Computed values

| crystal | symmetry | case | theory | calculated bandgap energy [eV] | lab value |
|---|---|---|---|---|---|
| rhombohedral ordered Ge0.25Si0.75 | R3m | (0001) biaxial strain, ε = +1% | HSE03 | 0.89 | - |
| monoclinic ordered MoS0.25Se1.75 | Pm | -1.2% uniaxial deformation along [100] | rev-vdW-DF2 | 0.86 | - |
| hexagonal CdMn2Sb | P-6m2 | - | PBEsol | 0.00 | - |
| orthorhombic C2GeO6 | C222 | - | HSEsol | 5.80 | - |
| AlFe2Si | Fm-3m | - | r2SCAN | 0.00 | - |
| ZrHfSe4 | P-4m2 | - | PBE | 0.25 | - |
| monoclinic GeNiSiTi | Pm | +2% uniaxial deformation along [100] | LDA | 0.00 | - |
| trigonal ordered GaTe0.25Se0.5S0.25 | P3m1 | (0001) biaxial strain, ε = -1.5% | HSE06 | 1.27 | - |
| lonsdaleite silicon | - | - | GW (G0W0 from LDA) | 1.04 | optical gap = 1.2 eV (4H, single crystal) |
| rhombohedral TlBiS2 (thallium bismuth sulfide) | R-3m | P = 1 GPa | PBE | 0.41 | TlBiS2 (R-3m) at ambient pressure: band gap = 0.4 eV |
| ordered Mo0.25W0.75Se1.5Te0.5 | - | ultrathin sheet, in-plane uniaxial ε = +1%, ⊥ shortest lattice translation | PBEsol | 1.37 | - |
| SrTiI2 | P-3m1 | - | PBEsol | 0.00 | - |
| SnO2 | P3221 | - | HSEsol | 3.34 | SnO2 (rutile, P42/mnm): band gap = 3.5 eV |
| rock-salt lead(II) telluride | - | - | PBEsol0 | 1.50 | band gap = 0.29 eV (cubic, 300 K) |
| trigonal Al3AsP2 | P3m1 | - | HSE06@PBE | 2.03 | - |
| monoclinic N8PbSi5 | Pm | - | LDA | 1.46 | - |